Simulation summary

Q: What does G0W0@r²SCAN give for ordered ZnTe$_{0.75}$Se$_{0.25}$ [P$\bar{4}$3m, cubic]?
A: The one-shot GW band gap is 2.38 eV.